First-principles data

Within a mean-field microkinetic model on rev-vdW-DF2 (worse than guessing on published processes), CoSi2 deposition on silicon-terminated CoSi2(111) by thermal ALD with alternating exposures to Co(C5H7O2)3 (first) and SiH3Cl (doses: 10 Pa for 2 s then 100 Pa for 10 s, with 5 s purges, acac: acetylacetonate) (remark: this model missed its lab check; growth from the precursor alone may be false; the model has no sink for the precursor's carbon, so any that stays limits growth; no growth of CoSi2, with solid SiO2 favoured; that may be false, as this functional puts deposition too far uphill; not yet steady) is found to have a net Co gain per ALD cycle at a substrate temperature of 100 °C of 0.00 atoms/nm², a net Si gain per ALD cycle at a substrate temperature of 100 °C of 0.00 atoms/nm², a net Co gain per ALD cycle at a substrate temperature of 400 °C of 0.011 atoms/nm² and a net Si gain per ALD cycle at a substrate temperature of 400 °C of 0.021 atoms/nm².
thermal ALD, film: CoSi, starting surface: CoSi(100), mixed Co/Si termination, pulse sequence: Co2(CO)8, SiH3N(CH3)2 (doses: 10 Pa for 2 s then 100 Pa for 10 s, with 5 s purges) was studied in a mean-field microkinetic model on rev-vdW-DF2 (worse than guessing on published processes) (remark: this model missed its lab check; growth from the precursor alone may be false; the model has no sink for the precursor's carbon, so any that stays limits growth; saturation is unsure, as dense layers rebuild the surface; no growth of CoSi, with solid C favoured; that may be false, as this functional puts deposition too far uphill), where its net Co gain per ALD cycle at a substrate temperature of 100 °C equals 0.00 atoms/nm², its net Si gain per ALD cycle at a substrate temperature of 100 °C equals 0.00 atoms/nm², its net Co gain per ALD cycle at a substrate temperature of 200 °C equals 0.00 atoms/nm² and its net Si gain per ALD cycle at a substrate temperature of 200 °C equals 0.00 atoms/nm².